DFT results

compound; space group; system; method; remark; result
Al3Ru; Pm-3n, cubic; -; SCAN; -; calculated band gap Eg 0.00 eV
MoV5; P-3m1, trigonal; +2.4% isotropic strain within the (0001) plane; OFR2; -; calculated band gap Eg 0.00 eV
ReS3SeV; P3m1, trigonal; -; rVV10; -; E_f -0.62 eV/atom
LiAlS2; R-3m; -; B1WC; without LO-TO splitting; maximum zone-center phonon frequency (no LO-TO splitting) 619 cm⁻¹
As4Ge2MgZn; I-4, tetragonal; -; DFT-r2SCAN; -; E_f -0.29 eV/atom
AlC2Ti; P4/mmm, tetragonal; -; DFT-r2SCAN; -; K0 227 GPa
Ti3Ru; Cmcm; -; DFT-PBEsol; -; K0 161 GPa
VMoIrAu; Pmmm; -; r2SCAN+SOC; -; "density of states within about 0.2 eV of the Fermi energy 0.634 states/eV per atom; mean Fermi velocity ⟨vF⟩ 3.997 10⁵ m/s"
Pb3SSnTe3; R3m, rhombohedral; -; DFT-HSE06; -; V/N 31.9 A^3/atom
TiVSi2; Pmc21; -; vdW-DF3-opt1; doubtful: it includes the strain energy of another functional's geometry; E_f -0.56 eV/atom
Mo2O3; R-3c, rhombohedral; +1% uniaxial deformation along [11-20]; optB86b-vdW; -; density of states within about 0.2 eV of the Fermi energy 0.158 states/eV per atom
Mo8NbTaW2; P-1, triclinic; +2.4% isotropic strain within the (100) plane; DFT-PBEsol; -; "density of states within about 0.4 eV of the Fermi energy 0.518 states/eV per atom; mean in-plane stress (negative in compression) 9.750 GPa"
Ga2Li2SSe3; C2, monoclinic; -; SevenNet-l3i5+D3(BJ) (machine-learned potential); -; V/N 21.9 A^3/atom
O5SiSr3; P-43m, cubic; -; DFT-PBEsol; without LO-TO splitting; maximum zone-center phonon frequency (no LO-TO splitting) 878 cm⁻¹
Al3Ga3InP7; R3m, rhombohedral; -; PET-OMAD-S (machine-learned potential); -; "lowest zone-center optical phonon frequency (negative if imaginary) 39.23 cm⁻¹; average lattice thermal conductivity at 300 K 25.79 W/(m·K); lattice thermal conductivity perpendicular to the c axis at 300 K 30.50 W/(m·K); c-axis component of the lattice thermal conductivity tensor at 300 K 16.36 W/(m·K); isotopically pure lattice thermal conductivity κ_pure at 300 K, averaged over x, y and z 26.29 W/(m·K)"
Ge2Si2Ti3Zr; Pm, monoclinic; -; SevenNet-0 (machine-learned potential); -; V/N 16.3 A^3/atom
Cl3NaZn; R-3, rhombohedral; fixed NaMnCl3 cell; HISS; -; calculated direct gap Eg,dir 6.247 eV
Ge2Na2O5; C2/m, monoclinic; fixed Na2Ti2O5 cell; PBE0; -; calculated direct gap Eg,dir 3.247 eV
CuGeOP; R3m, rhombohedral; -; DFT-PBEsol; -; "shear modulus (VRH average) 41.92 GPa; isotropic Young's modulus in the Voigt–Reuss–Hill (VRH) scheme 108.8 GPa; C11 158.1 GPa; C12 48.85 GPa; C13 53.35 GPa; C33 182.2 GPa"
NSc2; R-3m, rhombohedral; -; optB88-vdW; doubtful: it includes the strain energy of another functional's geometry; E_f -1.62 eV/atom
NbV5Ir2; P-4m2; -; RPA@r2SCAN; -; E_f -0.47 eV/atom
S3Ti; Cmcm, orthorhombic; (010) in-plane biaxial strain of +1.5%, no out-of-plane cell relaxation; PBEsol+DMFT; -; "highest long-lived on-site d-electron moment in the paramagnetic (PM) phase 0.012 μ_B; maximum instantaneous local moment of a d shell 1.480 μ_B"
Ag3Pt; I4/mmm, tetragonal; -; DFT-PBEsol; -; "C13 139.9 GPa; C33 181.3 GPa; C44 69.23 GPa; free-carrier plasma energy averaged over all directions 6.553 eV; basal-plane Drude plasma energy ħω_p 6.482 eV; Drude plasma energy ħω_p along the c axis 6.694 eV"
Cd4HgZnS6; P3m1; -; DFT-HSE06; -; "crystal density 5.098 g/cc; average distance from each atom to its closest neighbor 2.499 Å; lattice parameter a 4.113 Å; cell length c 20.19 Å; ⟨d⟩ from the S site to its 4 NNs 2.521 Å"
Pt2Pd3Li; P4/mmm; -; DFT-r2SCAN; -; "lattice parameter a 2.762 Å; cell length c 11.34 Å; crystal density 13.75 g/cc; average distance from each atom to its closest neighbor 2.677 Å; mean bond length at the Li site for 12-fold coordination 2.648 Å"
Sc3GaN4; Cmmm; -1% biaxial strain in the (010) plane; DFT-PBEsol; -; lowest zone-center optical phonon frequency (negative if imaginary) 79.32 cm⁻¹
PPb; P-3m1, trigonal; -; rVV10; -; V/N 26.3 A^3/atom
CsI3Sr; Cmcm, orthorhombic; -; LAK; doubtful: it includes the strain energy of another functional's geometry; E_f -2.05 eV/atom
stannite Cu2GeSe4Zn; -; -3.6% uniaxial deformation along [100], cell otherwise fixed; PET-MAD-S 1.6 (machine-learned potential); without LO-TO splitting; maximum zone-center phonon frequency (no LO-TO splitting) 263 cm⁻¹
double perovskite Ba2YSbO6; Fm-3m; -; r2SCAN+D3(BJ); -; E_f -3.02 eV/atom
AsNa3S4; I-43m, cubic; -; DFT-HSE06; -; V/N 22.1 A^3/atom
Al2InMg2Rh; C2/m, monoclinic; -; DFT-r2SCAN; -; "mean bond length at the Al site for 12-fold coordination 2.907 Å; mean bond length at the In site for 12-fold coordination 2.921 Å"